Simulation summary

With r2SCAN+rVV10, we obtain for Y4TiF16 (P2_1) a G-modulus of 27 GPa and an elastic modulus of 68 GPa. Calculations on Pd4Hg4CdTe (P-4m2) with r2SCAN+rVV10 yield a G-modulus of 17 GPa and an elastic modulus of 49 GPa. Calculations on CaScIO6 (P-31c) with DFT (r2SCAN) yield a G-modulus of 51 GPa and an elastic modulus of 130 GPa. With DFT (r2SCAN), we obtain for Y2Rh2Hg3Zn5 (Pm) a G-modulus of 46.3 GPa and an elastic modulus of 122 GPa. With r2SCAN+rVV10, we obtain for Sr3MgAs6O18I2 (P3) a G-modulus of 33 GPa and an elastic modulus of 84 GPa. With DFT (r2SCAN), we obtain for MnNiGa (I4mm) a G-modulus of 35 GPa and an elastic modulus of 97 GPa. Calculations on Fe13Si2 (P-1) with DFT (r2SCAN) yield a G-modulus of 75 GPa and an elastic modulus of 195 GPa. With DFT (r2SCAN), we obtain for AgTiF6 (P-1) a G-modulus of 14 GPa and an elastic modulus of 35 GPa. Calculations on MgB4O7 (Ama2) with r2SCAN+rVV10 yield a G-modulus of 149 GPa and an elastic modulus of 362 GPa. Calculations on CdBr2Cl3 (P1) with r2SCAN+rVV10 yield a G-modulus of 6 GPa and an elastic modulus of 17 GPa. Calculations on Na5LiB6O12 (C2) with DFT (r2SCAN) yield a G-modulus of 97 GPa and an elastic modulus of 243 GPa. With r2SCAN+rVV10, we obtain for Li2TlBi (P6_3/mmc) a G-modulus of 22 GPa and an elastic modulus of 54 GPa. Calculations on Mn4Ir3Ge (Pmmm) with DFT (r2SCAN) yield a G-modulus of 86 GPa and an elastic modulus of 221 GPa. With DFT (r2SCAN), we obtain for LiLa2TaO6 (P2_1/c) a G-modulus of 57 GPa and an elastic modulus of 145 GPa. Calculations on Li4CrNbW2O12 (P1) with r2SCAN+U yield a G-modulus of 89 GPa and an elastic modulus of 220 GPa. Calculations on NbSn (P213) with DFT (r2SCAN) yield a G-modulus of 46 GPa and an elastic modulus of 124 GPa. Calculations on HgNi6O7 (P-3m1) with r2SCAN+U yield a G-modulus of 38 GPa and an elastic modulus of 106 GPa. Calculations on Li6Mn2ON2S (Pc) with DFT (r2SCAN) yield a G-modulus of 49 GPa and an elastic modulus of 118 GPa. Calculations on crocoite (PbCrO4) with r2SCAN+rVV10 yield a G-modulus of 24 GPa and an elastic modulus of 63 GPa. With DFT (r2SCAN), we obtain for Zr2CrMn2Pd13 (P-62m) a G-modulus of 55 GPa and an elastic modulus of 149 GPa. Calculations on ZrIBr (P31m) with DFT (r2SCAN) yield a G-modulus of 10 GPa and an elastic modulus of 23 GPa. Calculations on Zr5Ga2Sb2 (Cmce) with DFT (r2SCAN) yield a G-modulus of 41 GPa and an elastic modulus of 108 GPa. In experiments on ZnTe (F-43m), the shear modulus is 23.5 GPa and the Young's modulus is 61.3 GPa (bulk sample, nanoindentation). Calculations on ZnTe (P4/nmm) with r2SCAN+rVV10 yield a G-modulus of 14.6 GPa and an elastic modulus of 36 GPa. With r2SCAN+U, we obtain for CaPbCu2F8 (P4/mcc) a G-modulus of 26 GPa and an elastic modulus of 71 GPa.